Calculated properties

Within r2SCAN, SrLa2Rh (P6_3/mmc) is found to have a wavelength at the reflectance minimum of 490 nm and a reflectance at the dip minimum of 41 %.